{"formula": "platinum(IV) sulfide", "sg": "P-3m1", "case": "ultrathin sheet, 3L", "xc": "PBE+D3(BJ)", "lowest Γ-point phonon frequency excluding acoustic modes (imaginary reported as negative) [1/cm]": 23.22}
{"formula": "BiSbTe3", "sg": "P2/m", "xc": "PET-OMat-S+D3(BJ) (machine-learned potential)", "lowest Γ-point phonon frequency excluding acoustic modes (imaginary reported as negative) [1/cm]": 37.32}
{"formula": "NiCu6", "sg": "C2/m", "xc": "PET-OMat-S (machine-learned potential)", "lowest Γ-point phonon frequency excluding acoustic modes (imaginary reported as negative) [1/cm]": 108.7}
{"formula": "In3Al2P2As3", "sg": "R3m", "xc": "SevenNet-l3i5+D3(BJ) (machine-learned potential)", "lowest Γ-point phonon frequency excluding acoustic modes (imaginary reported as negative) [1/cm]": 38.16}